O3-KCrS2 / r²SCAN and HSE06 / ε_inf 5.87 / ionic dielectric constant 3.37 / refractive index 2.42 / optical anisotropy Δn 0.518 / normal-incidence reflectivity from ε∞ 0.173 / αel 12.1 Å³ per formula unit
RbMnO4 [Pnma] / HSE06 / ε_inf 2.68 / refractive index 1.64 / optical anisotropy Δn 0.013 / normal-incidence reflectivity from ε∞ 0.058 / αel 8.79 Å³ per formula unit
K2NaInP2 [Ibam] / HSE06 / ε_inf 5.74 / refractive index 2.40 / optical anisotropy Δn 0.362 / normal-incidence reflectivity from ε∞ 0.169 / αel 23.6 Å³ per formula unit
HfP2S6 [Fdd2] / r²SCAN and r²SCAN+rVV10 / ε_inf 4.79 / ionic dielectric constant 2.79 / refractive index 2.19 / optical anisotropy Δn 0.382 / normal-incidence reflectivity from ε∞ 0.139 / αel 31.3 Å³ per formula unit
KMnP [P4/nmm] / HSE06 / ε_inf 6.37 / refractive index 2.52 / optical anisotropy Δn 0.438 / normal-incidence reflectivity from ε∞ 0.187 / αel 10.2 Å³ per formula unit
Ca5Ge3O11 [P-1] / r2SCAN / ε_inf 3.16 / ionic dielectric constant 7.80 / refractive index 1.78 / optical anisotropy Δn 0.031 / normal-incidence reflectivity from ε∞ 0.078 / αel 25.9 Å³ per formula unit
BaNiF4 [Cmc2_1] / r²SCAN+U and HSE06 / ε_inf 2.39 / ionic dielectric constant 7.55 / refractive index 1.55 / optical anisotropy Δn 0.040 / normal-incidence reflectivity from ε∞ 0.046 / αel 6.61 Å³ per formula unit
Ba2YbSbO6 [Fm-3m] / r²SCAN and PBEsol+U / ε_inf 4.43 / ionic dielectric constant 16.5 / refractive index 2.11 / optical anisotropy Δn 0.000 / normal-incidence reflectivity from ε∞ 0.127 / αel 18.7 Å³ per formula unit